According to ωB97X-D3(BJ), the gas-phase abstraction TS for IrH(PF3)4 + Cl → Ir(PF3)4 + HCl (doublet path) has an imaginary frequency magnitude of 599 cm-1, an Ir–Cl distance for the extra bond between the two reactants of 3.04 Å, an Ir-Cl Mayer bond order (extra bond between the reactants) of 0.24, a Hirshfeld charge of the first reactant fragment of 0.22 e and an α minus β electron population on the first reactant's atoms of 0.55.

At the r2SCAN ΔSCF level, an added O atom (bonded to 1 Hf at 2.04 Å and 3 Ti at 2.13 to 2.15 Å; 1.2 Å outside the electrode's outer plane that the polarization points towards) at interstitial O (1.2 Å outside the electrode's outer plane that the polarization points towards) in a stack of orthorhombic-phase Hf0.5Zr0.5O2 with TiN(111) top and bottom electrodes and 5.6 O atoms added per nm² (remark: atoms' shifts narrowly missed their lab check; one small model of the interface; the oxide has a head-to-head domain wall; includes a wider rearrangement of the stack; atoms move off their sites; the shift's zero is unsure by a few tenths of an eV) shows an O 1s core-level binding energy shift, referenced to the mean line 3 to 5.5 Å from the metal in orthorhombic Hf0.5Zr0.5O2 without the defect of -0.38 eV.